Simulation summary

Calculations on orthorhombic Fe3Ga [Immm, no. 71] (uniaxially strained by +2% along [010], zero transverse strain) with SCAN yield a net spin moment of 1.92 Bohr magnetons per atom. Calculations on orthorhombic FeIr3 [Fmmm, no. 69] with HSE06 yield a net spin moment of 0.97 Bohr magnetons per atom. Calculations on tetragonal MgFePt2 [P4/mmm, no. 123] (+1% biaxial strain parallel to (001), zero out-of-plane strain) with rVV10 yield a net spin moment of 0.88 Bohr magnetons per atom. With r²SCAN, we obtain for tetragonal PtNi4 [I4/m, no. 87] (-3% uniaxial deformation along [110]) a net spin moment of 0.69 Bohr magnetons per atom. With r2SCAN+rVV10, we obtain for Ta3MnRh4 [I4/mmm] a net spin moment of 0.45 Bohr magnetons per atom. With optPBE-vdW, we obtain for cubic NbNi3 [Pm-3m, no. 221] a net spin moment of 0.16 Bohr magnetons per atom. With PBEsol, we obtain for hexagonal RuAu3 [P-6m2, no. 187] a net spin moment of 0.27 Bohr magnetons per atom. With PBEsol+SOC, we obtain for tetragonal Sc2ZrTiAg8 [I4/mmm, no. 139] a net spin moment of 0.09 Bohr magnetons per atom. Calculations on L12 Ni3In (-1% uniaxial deformation along [110]) with PBEsol yield a net spin moment of 0.17 Bohr magnetons per atom. Calculations on tetragonal MnFe2Al3 [P4/mmm, no. 123] (external pressure of 8 GPa) with r²SCAN yield a net spin moment of 0.55 Bohr magnetons per atom. Calculations on rhombohedral SrRhF6 [R-3, no. 148] (constrained to the CaRhF6 lattice) with vdW-DF-cx yield a net spin moment of 0.12 Bohr magnetons per atom. With r2SCAN+rVV10, we obtain for tetragonal TiNb2Mn3 [P4/mmm, no. 123] (-0.5% uniaxial deformation along [100]) a net spin moment of 0.08 Bohr magnetons per atom. With LDA, we obtain for tetragonal La6MnZnN2 [I4/mmm, no. 139] a net spin moment of 0.34 Bohr magnetons per atom. With HSE06, we obtain for cubic CuCoZnGa [F-43m, no. 216] a net spin moment of 0.42 Bohr magnetons per atom. Calculations on tetragonal PdNi2Al [P4/mmm, no. 123] (external pressure of 2.5 GPa) with WC yield a net spin moment of 0.16 Bohr magnetons per atom. With r2SCAN+D3(BJ), we obtain for cubic Rb2LiMoF6 [Fm-3m, no. 225] a net spin moment of 0.30 Bohr magnetons per atom. Calculations on trigonal TiRe3S6Te2 [P3m1, no. 156] with rVV10 yield a net spin moment of 0.01 Bohr magnetons per atom. With r²SCAN, we obtain for orthorhombic Rb2VI3F [Immm, no. 71] (constrained to the K2VI3F lattice) a net spin moment of 0.43 Bohr magnetons per atom. Calculations on Mo2AlSb3 [P-4m2] with HISS yield a net spin moment of 0.30 Bohr magnetons per atom. Calculations on cubic Ba2RuAlO6 [Fm-3m, no. 225] (applied [110]–[001] shear of +1.5%) with LDA (remark: not the ground state) yield a net spin moment of 0.22 Bohr magnetons per atom. Calculations on cubic Co2FeAl [Fm-3m, no. 225] (uniaxially strained by +1.5% along [111], zero transverse strain) with LDA yield a net spin moment of 1.22 Bohr magnetons per atom. Measurements on unstrained Co2FeAl (Fm-3m) find a saturation moment per atom of 1.38 μB (at 4.2 or 5 K). Calculations on rhombohedral CsErS2 [R-3m, no. 166] with r2SCAN0 yield a net spin moment of 0.75 Bohr magnetons per atom. Calculations on NdFeSi3 [I4mm] with PBEsol+SOC yield a net spin moment of 0.60 Bohr magnetons per atom. Calculations on Cs2MoOBr5 [I4mm] (+1.5% biaxial strain in the (001) plane) with PBEsol+U yield a net spin moment of 0.11 Bohr magnetons per atom.